{"compound": "Ag replacing Ti at the (011) twin boundary of C54-type TiSi2", "system": "0.88 solute atoms per nm², with a the shortest axis and c the longest", "method": "RPBE", "remark": "not checked against measurements", "most-stable-site segregation energy, bulk TiSi2 same-site reference, negative when bound [eV]": -0.49}